Formula  Symmetry  Case  Functional  Result
RuCoNi3Al5  Amm2  +3% uniaxial strain along [010], other dimensions held  DFT (PBE)  mean nearest-neighbour distance 2.508 Å; shortest Ni–neighbor distance in the first coordination shell 2.495 Å; longest Ni bond length in the first coordination shell 2.974 Å
orthorhombic SnAl2  Immm  using the GaAl2 cell parameters  DFT (PBE)  mean nearest-neighbour distance 2.791 Å; average distance from the Sn site to its 12 nearest neighbors 2.900 Å
rhombohedral Ba3IrMn2O9  R3m  (0001) plane strained biaxially by -4.5%, remaining dimensions unchanged  DFT (PBEsol)  mean nearest-neighbour distance 2.049 Å; shortest Ba–neighbor distance in the first coordination shell 2.685 Å; longest Ba bond length in the first coordination shell 3.437 Å
rhombohedral MnS2  R-3m  using the TaS2 cell parameters  rev-vdW-DF2  mean nearest-neighbour distance 2.339 Å; average distance from the Mn site to its 6 nearest neighbors 2.339 Å
Cd3Mg3S5Te  P3m1  +2.25% shear strain between [0001] and [1-100]  DFT (PBEsol)  mean nearest-neighbour distance 2.498 Å; shortest Cd–neighbor distance in the first coordination shell 2.509 Å; longest Cd bond length in the first coordination shell 2.803 Å
rhombohedral AlBNAs  R3m  using the AlBNP cell parameters  DFT (PBEsol)  mean nearest-neighbour distance 1.754 Å; average distance from the As site to its 3 nearest neighbors 1.999 Å
trigonal WSeTe  P3m1  (0001) plane strained biaxially by -3.6%, remaining dimensions unchanged  rev-vdW-DF2  mean nearest-neighbour distance 2.603 Å; shortest W–neighbor distance in the first coordination shell 2.528 Å; longest W bond length in the first coordination shell 2.708 Å
MoSeTe  -  freestanding sheet, using the HfSeTe cell parameters  r2SCAN meta-GGA  mean nearest-neighbour distance 2.678 Å; height difference Δz between the highest and lowest atoms 3.041 Å; average distance from the Mo site to its 6 nearest neighbors 2.715 Å
VS2  -  freestanding sheet, +2.4% equibiaxial in-plane strain  DFT (PBEsol)  mean nearest-neighbour distance 2.347 Å; height difference Δz between the highest and lowest atoms 2.894 Å; shortest V–neighbor distance in the first coordination shell 2.347 Å; longest V bond length in the first coordination shell 2.347 Å
trigonal Zr2InS3  P-3m1  (10-10) plane strained biaxially by +1.6%, remaining dimensions unchanged  DFT (PBE)  mean nearest-neighbour distance 2.741 Å; shortest In–neighbor distance in the first coordination shell 3.501 Å; longest In bond length in the first coordination shell 3.732 Å
orthorhombic W2MoO9  Cmmm  (001) plane strained biaxially by +2%, remaining dimensions unchanged  DFT (PBEsol)  mean nearest-neighbour distance 1.916 Å; shortest O–neighbor distance in the first coordination shell 1.901 Å; longest O bond length in the first coordination shell 1.937 Å
CuPt-ordered InAs0.5Sb0.5  -  (11-20) plane strained biaxially by +1.6%, remaining dimensions unchanged  DFT (PBEsol)  mean nearest-neighbour distance 2.713 Å; shortest As–neighbor distance in the first coordination shell 2.667 Å; longest As bond length in the first coordination shell 2.735 Å
PdNi3  Cmmm  +1% uniaxial strain along [001], other dimensions held  DFT (PBE)  mean nearest-neighbour distance 2.575 Å; shortest Ni–neighbor distance in the first coordination shell 2.575 Å; longest Ni bond length in the first coordination shell 2.646 Å
cubic PbS  Fm-3m  using the PbSe cell parameters  DFT (PBEsol)  mean nearest-neighbour distance 3.047 Å; average distance from the S site to its 6 nearest neighbors 3.047 Å
rhombohedral ScYLu2O6  R32  using the AlYLu2O6 cell parameters  DFT (PBEsol)  mean nearest-neighbour distance 2.050 Å; average distance from the Sc site to its 3 nearest neighbors 1.963 Å
tetragonal BiAlO3  I4/mcm  using the InAlO3 cell parameters  r2SCAN meta-GGA  mean nearest-neighbour distance 1.945 Å; average distance from the Bi site to its 4 nearest neighbors 2.396 Å
sulvanite-type Cu3TaSe4  P-43m  -1.5% uniaxial strain along [111], other dimensions held  DFT (PBE)  mean nearest-neighbour distance 2.457 Å; shortest Ta–neighbor distance in the first coordination shell 2.461 Å; longest Ta bond length in the first coordination shell 2.461 Å
rhombohedral ordered Sc0.8In0.2N  R-3m  sheared by +3.38% between the [0001] and [1-100] axes  DFT (PBEsol)  mean nearest-neighbour distance 2.211 Å; shortest In–neighbor distance in the first coordination shell 2.238 Å; longest In bond length in the first coordination shell 2.337 Å
orthorhombic Sb2PClI2  Pmc2_1  using the Sb2AsClI2 cell parameters  PBE+D3(BJ)  mean nearest-neighbour distance 2.806 Å; average distance from the P site to its 3 nearest neighbors 2.616 Å
PbO  -  freestanding sheet, +0.75% equibiaxial in-plane strain  DFT (PBE)  mean nearest-neighbour distance 2.359 Å; height difference Δz between the highest and lowest atoms 2.373 Å; shortest Pb–neighbor distance in the first coordination shell 2.359 Å; longest Pb bond length in the first coordination shell 2.359 Å
hexagonal ZrZnP  P-62m  using the ZrCoP cell parameters  DFT (PBE)  mean nearest-neighbour distance 2.418 Å; average distance from the Zn site to its 12 nearest neighbors 2.698 Å
monoclinic Si2GeO6  C2  (001) plane strained biaxially by +2.25%, remaining dimensions unchanged  DFT (PBEsol)  mean nearest-neighbour distance 1.651 Å
tetragonal ordered Sn0.5Si0.5C  P-4m2  using the GeSiC2 cell parameters  DFT (PBEsol)  mean nearest-neighbour distance 1.884 Å; average distance from the Sn site to its 4 nearest neighbors 2.044 Å
Al2InGaS6  P-6m2  on the lattice of Sc2InGaS6  r2SCAN meta-GGA  mean nearest-neighbour distance 2.503 Å; average distance from the Al site to its 6 nearest neighbors 2.628 Å